Simulation summary

chromium antimony triselenide (Pnma) by r2SCAN+rVV10 => effective valence band density of states (300 K) 8.9e+18 cm⁻³, spacing between the uppermost valence band and the next one of like spin 0.04 eV, E_VBM − E_VBM(opposite spin) 0.30 eV
Cs3NaU3S8 (R-3m) by r2SCAN+rVV10 => effective valence band density of states (300 K) 6.1e+20 cm⁻³, spacing between the uppermost valence band and the next one of like spin 0.00 eV, E_VBM − E_VBM(opposite spin) 1.48 eV
V4O3F9 (P1) by r2SCAN+U => effective valence band density of states (300 K) 4.4e+20 cm⁻³, spacing between the uppermost valence band and the next one of like spin 0.01 eV, E_VBM − E_VBM(opposite spin) 0.40 eV
CaMg30CrO32 (P4/mmm) by r2SCAN+U => effective valence band density of states (300 K) 6.2e+20 cm⁻³, spacing between the uppermost valence band and the next one of like spin 1.69 eV